Simulation summary

| compound | system | functional | remark | result |
|---|---|---|---|---|
| Ru(0001), with a quarter layer of O in hcp hollows (2×2) | band of the C-H stretch of CH2 bonded to C and two Ru (the lower in wavenumber of 2 such; one mode per cell) at the reacting site after the step ZnEt2 → ZnEt* + Et*, 1.0 nm² cell | rev-vdW-DF2 | such values missed their lab check in r2SCAN+rVV10; the product may have lower forms | wave number (harmonic) 2692 cm⁻¹ |
| the reaction Al(CH3)2F* → Al(CH3)2* + F* on Pt(111) | - | harmonic transition-state theory on r2SCAN+rVV10//rev-vdW-DF2 | the same calculation in rev-vdW-DF2 missed its lab check on barriers; the barrier may be far too high, as the path may not begin at the reactant's lowest pose; a reactant or product has no intact minimum | log10 of the reactive sticking coefficient at 300 °C 0.0 |